At the transition-state theory on rev-vdW-DF2//r²SCAN+rVV10 level, the reaction Ru(tmm)(CO)3 → Ru(tmm)(CO)2* + CO* (Ru(tmm)(CO)3 = tricarbonyl(trimethylenemethane)ruthenium) at a full inhibitor layer of butanal (bound by butanal → C4H7O* + ½ H2; 4.0 per nm²), less one molecule per cell, on bare W(110) (1.48 nm² cell, gas at 10 Pa) (remark: not checked against measurements; from a constrained structure, not a true saddle; the inhibitors move aside, over an unknown barrier; the rate leaves out the wait in a deeper state, so may be far too fast; the top may be a constrained point on the way into the layer; with estimated vibrations) shows a log10 of the net rate per site in s⁻¹, ignoring competing reactions (150 °C) of -7.9, a log10 of the net rate per site in s⁻¹, ignoring competing reactions (250 °C) of -7.1 and a log10 of the net rate per site in s⁻¹, ignoring competing reactions (350 °C) of -6.4. At the GGA-PBEsol level, a single Cu adatom on Cu(100) with Ti in a quarter of its top layer (remark: the added element's arrangement is assumed) shows a distance to the nearest Cu atom (at the easiest hop's saddle) of 2.25 Å, a height above the clean surface's outermost atom (at the easiest hop's saddle) of 1.73 Å, a Bader charge (at the easiest hop's saddle) of -0.23 e and a magnitude of its Hirshfeld spin moment (at the easiest hop's saddle) of 0.05 μB. According to transition-state theory on rev-vdW-DF2//r²SCAN+rVV10, the reaction Hf(NMe2)4 → Hf(NMe2)3* + NMe2* (Hf(NMe2)4 = tetrakis(dimethylamido)hafnium) at a full inhibitor layer of 3-hexyne (bound by hexyne → C6H9* + ½ H2; 3.2 per nm²) on bare Ru(0001) (1.57 nm² cell, gas at 10 Pa) (remark: not checked against measurements; from a constrained structure, not a true saddle; the final products' energy is unknown; with estimated vibrations) has a log10 of the net rate per site in s⁻¹, ignoring competing reactions (150 °C) of -40.4, a log10 of the net rate per site in s⁻¹, ignoring competing reactions (250 °C) of -34.0 and a log10 of the net rate per site in s⁻¹, ignoring competing reactions (350 °C) of -29.6. At the r²SCAN level, wurtzite AlN with Ca on 4.17% of the cation sites and Ta on 2.08% of the cation sites (stress-free, one quasi-random Al45Ca2TaN48 cell) (remark: not checked against measurements) shows a lattice constant a of 3.144 Å and a lattice constant c of 5.013 Å. At the rev-vdW-DF2 level, cyclo[CH(O)CHCHCHCH] adsorbed on Rh(111) precovered with 9.9 O per nm² (supercell area of 1.01 nm²) (remark: the layer rearranges into a higher form than its reference, and a lower one may exist; the search may have missed a lower arrangement of the layer) shows a shortest bond from adsorbate O to surface Rh of 1.97 Å, a shortest bond from adsorbate C to surface Rh of 2.22 Å, a O-C bond length within the adsorbate of 1.38 Å and a longest C-C bond length within the adsorbate of 1.53 Å. According to r²SCAN+rVV10, Bi-doped monoclinic HfO2 (P21/c) with Bi on 12.5% of cation sites and charge-compensating vacancies on 3.12% of O sites (fully relaxed, single Hf28Bi4O62 SQS) has a density of 9.927 g/cm³ and an effective polar phonon frequency of 313 cm-1. At the CCSD(T)//ωB97X-D3(BJ) level, the production of NH2⁻ plus Ru(NH2)2 by dissociative attachment of a free electron to vapor-phase Ru(NH2)3 (remark: not checked against measurements; a ground state's spin is unsure) shows a thermochemical threshold energy at 0 K of 2.61 eV. According to binary-encounter-Bethe (BEB) theory on Hartree-Fock orbitals with an ωB97M-V threshold, gaseous Ru(allyl)2(CO)2 (name: bis(allyl)dicarbonylruthenium) (remark: not checked against measurements; Hartree-Fock's electronic state may differ from DFT's) has a total electron-impact ionization cross section at 10 eV of 0.403 Å², a total electron-impact ionization cross section at 12 eV of 1.41 Å², a total electron-impact ionization cross section at 15 eV of 3.50 Å², a total electron-impact ionization cross section at 20 eV of 8.01 Å², a total electron-impact ionization cross section at 30 eV of 15.7 Å² and a total electron-impact ionization cross section at 50 eV of 22.5 Å². According to B2GP-PLYP-D3(BJ)//ωB97X-D3(BJ), gaseous HfMeF (name: fluoro(methyl)hafnium) (remark: not checked against measurements) has an anion vertical detachment energy of 0.66 eV. At the r²SCAN+rVV10 level, an unsupported ZnO(110) film (NaCl structure, Fm-3m, 12 cation layers) (nothing adsorbed on either face) (remark: not checked against measurements) shows a surface energy (mean of both faces) of 2.0 J/m2, an energy relative to the bulk wurtzite (P63mc) phase of 417.4 meV per cation, an energy of the crystal that it was cut from relative to the bulk wurtzite (P63mc) phase of 148.0 meV per cation and a magnitude of the difference between its faces' vacuum levels of 0.00 eV. According to HSE, Ca/Sn co-substituted wurtzite AlN with cation-site fractions of 16.7% Ca and 16.7% Sn (fully relaxed, single Al32Ca8Sn8N48 SQS) (remark: not checked against measurements) has a lattice constant a of 3.276 Å and a lattice constant c of 5.221 Å. At the LDA level, planar-constrained hexagonal h-Al0.83Sc0.17N with 12.5% of the cations replaced by Y (fully relaxed, single Al34Sc8Y6N48 SQS) (remark: not checked against measurements) shows an energy relative to the wurtzite phase of 97.6 meV per formula unit. According to GGA-PBEsol, interstitial N in anatase TiO2 in I41/amd (in the lowest form on its migration path) (remark: not checked against measurements) has a lowest principal value of the elastic dipole (positive if it expands the crystal) (charge +3, Fermi level at the valence band top) of 14.5 eV, a middle principal value of the elastic dipole (positive if it expands the crystal) (charge +3, Fermi level at the valence band top) of 16.5 eV and a highest principal value of the elastic dipole (positive if it expands the crystal) (charge +3, Fermi level at the valence band top) of 18.9 eV. At the rev-vdW-DF2//r²SCAN+rVV10 level, HCl on α-cristobalite SiO2(101) with 4.9 single silanols per nm² (0.61 intact molecules per nm²) (remark: the same calculation in r2SCAN+rVV10 missed its lab check) shows an adsorption energy (negative if bound) of -0.40 eV. According to r²SCAN+rVV10, Al adatom on free-standing monolayer 2H-WSe2 has a most stable charge with Fermi level in mid gap of 1 e. According to rev-vdW-DF2, an ordered monolayer of the thiol C12H10S (R-SH → RS* + ½ H2, R = biphenyl-4-yl) on bare Ag(111) (4.63 molecules per nm², 2 per cell) (remark: this kind of calculation missed its lab check; without the metal adatoms that real thiolates bind; such tilts were far too large) has a mean tilt of the tails from the surface normal of 25 degrees.